First-principles data

With r2SCAN meta-GGA, we obtain for a (101)-oriented chalcopyrite As2GeMg surface (top layer a half-occupied layer of As, then Mg) a surface relaxation Δz of the outer As atoms (relative to the slab center, outward positive) of -0.34 Å.